DFT results

ordered Mg₀.₅Zn₀.₅Te in No. 122 by r²SCAN+rVV10 -> electron mass (in the ab plane) 0.17 m_e, electron mass (along c) 0.17 m_e
Al₄CoCa₃O₁₀ in No. 29 by r²SCAN+U -> electron mass (along c) 0.71 m_e, electron mass (along a) 0.72 m_e, electron mass (along b) 0.77 m_e
Bi3OBr7 in P3m1 by r²SCAN+rVV10 -> electron mass (in the ab plane) 0.46 m_e, electron mass (along c) 19 m_e
Cu₂BiLiF₈ in No. 97 by r2SCAN -> electron mass (in the ab plane) 28 m_e
MnMgKCl₆ in No. 15 by r²SCAN+U+rVV10 -> electron mass (along b) 6.2 m_e, electron mass (at 28° from the normal to the bc plane) 14 m_e, electron mass (at 3° from [10−1]) 49 m_e
AlCoMg₁₄O₁₆ in No. 47 by r²SCAN+U -> electron mass (along a) 0.37 m_e, electron mass (along b) 0.38 m_e, electron mass (along c) 0.38 m_e
C3H7MnNO7 in P212121 by r²SCAN+U+rVV10 -> electron mass (along c) 5.6 m_e, electron mass (along a) 7.0 m_e, electron mass (along b) 9.1 m_e
Ba₂B₅O₁₀H in No. 14 by r2SCAN -> electron mass (along b) 0.60 m_e, electron mass (at 8° from the normal to the ab plane) 0.76 m_e, electron mass (at 8° from a) 0.98 m_e